DFT results

Compound; Symmetry; System; experiment; Theory; Remark; Result
ThCr2Si2-type LaCo2P2(101); -; 3.5 Å film; -; PBE; doubtful: it includes the strain energy of another functional's geometry; surface energy 1.48 J/m2
Sn3ZnO4; #25; Cl_{O} center (next to 2 Zn), 1 in 16; -; r2SCAN+D3(BJ)-ATM; doubtful; "net spin moment of the cell 0.111 μB; largest spin moment on one atom 0.003 μB"
Ga10P8SbAs; #6; -; -; HSE06@PBE; -; calculated band gap 1.04 eV
Ge2SiC; #156; Mg_{Si} center, 1 in 9; -; PW91; doubtful: it includes the strain energy of another functional's geometry; substitution energy 0.83 eV
Hf3TiTe8; #10; -; -; PBE+D3(BJ); -; "lattice constant a 6.660 Å; lattice constant b 3.836 Å; lattice constant c 12.95 Å; density 8.051 g/cm³; mean distance to the nearest neighbour 2.827 Å; β of the conventional cell 90.16 °"
PdCo2Si6(10-11); #164; 6.2 Å film; -; LDA; -; "mean distance to the nearest neighbour 2.275 Å; distance between the film's outermost nuclei 4.659 Å; shortest distance between two atoms 2.218 Å"
AlPO4; #82; -; AlPO4 (phase not stated): optical gap = 8.1 eV; LDA; -; calculated band gap 5.67 eV
SnSi3O8; P2/m; -; -; PBE; -; "lattice constant a 4.352 Å; lattice constant b 2.830 Å; lattice constant c 8.853 Å; density 5.040 g/cm³; mean distance to the nearest neighbour 1.829 Å; β of the conventional cell 90.35 °"